Simulation summary

Within r²SCAN, RuSrO4 in #141 (at T = 300 K) is found to have a single-grain lattice thermal conductivity κl (a axis, 100 nm grain) of 2.0 W/(m K), a lattice thermal conductivity along the b axis within a single 100 nm grain of 2.0 W/(m K) and a single-grain lattice thermal conductivity κl (c axis, 100 nm grain) of 3.1 W/(m K).
Within r2SCAN + spin-orbit coupling, p-type transport in PdRuZr2Sb2 in #122 (remark: The undoped crystal's own electrons and holes change the coefficient by 10 μV/K or more up to 10¹⁹ per cm³ at 900 K, and the second set's often at heavier doping and lower temperature too. Those values hang on the gap, and on giving electrons and holes the same relaxation time. HSE06 gives these bands a gap of 1.14 eV) is found to have a thermoelectric power at 300 K and a carrier density of 1e+18 cm⁻³ of 561 μV K⁻¹, a thermoelectric power at 300 K and a carrier density of 1e+19 cm⁻³ of 366 μV K⁻¹, a thermoelectric power at 300 K and a carrier density of 1e+20 cm⁻³ of 199 μV K⁻¹ and a thermoelectric power at 300 K and a carrier density of 1e+21 cm⁻³ of 110 μV K⁻¹.
Al3YCaO7 in #35 was studied in r²SCAN (remark: signs depend on the cell's orientation), where its r51 equals 0.49 pm/V, its r33 equals 0.43 pm/V, its r42 equals -0.40 pm/V, its r13 equals 0.29 pm/V and its r23 equals 0.07 pm/V.
Holes in Ba2CaB6O12 in R-3c was studied in r2SCAN + spin-orbit coupling, where its thermoelectric power at 300 K and a carrier density of 1e+18 cm⁻³ equals 726 μV K⁻¹, its thermoelectric power at 300 K and a carrier density of 1e+19 cm⁻³ equals 527 μV K⁻¹, its thermoelectric power at 300 K and a carrier density of 1e+20 cm⁻³ equals 328 μV K⁻¹ and its thermoelectric power at 300 K and a carrier density of 1e+21 cm⁻³ equals 127 μV K⁻¹.
NbFeF6 in #2 was studied in r2SCAN+U, where its mean phonon frequency ⟨ω⟩ for Fe atoms equals 211 cm^-1, its mean phonon frequency ⟨ω⟩ for Nb atoms equals 250 cm^-1 and its mean phonon frequency ⟨ω⟩ for F atoms equals 272 cm^-1.
AlCuCOCl4 in #2 was studied in r2SCAN and r2SCAN+rVV10, where its low-frequency dielectric constant equals 4.2.
Within r²SCAN, Bi2CaS2F4 in #139 (remark: has imaginary modes) is found to have an ε∞ of 7.77, a refractive index (RI) of 2.79, a n_max − n_min of 1.019, a R (below Eg) of 0.223, an optical polarizability of 24.5 Å³ per formula unit and a highest polar longitudinal optical phonon frequency of 431 cm^-1.
Within HSE06 + spin-orbit coupling, electrons in CdZn3Se4 in Amm2 is found to have a peak τ-scaled power factor σS²/τ at 300 K of 1.5 ×10¹⁰ W/(m K² s), a peak τ-scaled power factor σS²/τ at 600 K of 4.0 ×10¹⁰ W/(m K² s) and a peak τ-scaled power factor σS²/τ at 900 K of 7.1 ×10¹⁰ W/(m K² s).
C8H16Au2N8Zn in C2/m was studied in r2SCAN and r2SCAN+rVV10, where its ε∞ equals 3.28, its ionic dielectric constant ε_ion equals 2.19, its refractive index (RI) equals 1.81, its n_max − n_min equals 0.285, its R (below Eg) equals 0.083 and its optical polarizability equals 36.9 Å³ per formula unit.
Within HSE06 + spin-orbit coupling, holes in RbLiBr2 in Cmcm is found to have a thermoelectric power at 900 K and a carrier density of 1e+18 cm⁻³ of 764 μV K⁻¹, a thermoelectric power at 900 K and a carrier density of 1e+19 cm⁻³ of 566 μV K⁻¹, a thermoelectric power at 900 K and a carrier density of 1e+20 cm⁻³ of 367 μV K⁻¹ and a thermoelectric power at 900 K and a carrier density of 1e+21 cm⁻³ of 170 μV K⁻¹.
LaSb5O12 in #166 was studied in r²SCAN, where its axial strain εa (%) at a volume strain of 1% equals 0.22 and its per cent change in c-axis length for a unit-cell volume change of 1 per cent equals 0.55.
AuGaCr4S8 in F-43m was studied in r2SCAN and PBEsol+U, where its elastic stiffness constant C11 equals 141 GPa, its elastic stiffness constant C12 equals 73.8 GPa and its elastic stiffness constant C44 equals 44.9 GPa.